Q: What does linear response in r2SCAN give for CuSr2GeSi2 (Fmmm)?
A: The λep is 0.11.